DFT results

compound & method & remark & bond cleavage energy at 0 K [eV] \\
\hline
gas-phase dissociation WF5(OEt) → WF4(OEt) + F & ωB97M-V//ωB97X-D3(BJ) & not checked against measurements & 4.86 \\